Simulation summary

## La2RuAlO6 (space group R-3)
r²SCAN results
remark: doubtful: it includes the strain energy of another functional's geometry
E$_{form}$: -3.03 eV atom⁻¹

## NaOH (space group Pbcm)
SevenNet-l3i5 (machine-learned potential) results
E$_{form}$: -1.31 eV atom⁻¹
experiment: NaOH (Cmcm): formation enthalpy = -425.8 kJ/mol (298 K)

## ZrTi3Si3Ge (space group Pm)
DFT-LDA results
remark: doubtful: it includes the strain energy of another functional's geometry
E$_{form}$: -0.82 eV atom⁻¹

## DyFeCo4 (space group P-6m2)
GGA-PBEsol results
E$_{form}$: -0.10 eV atom⁻¹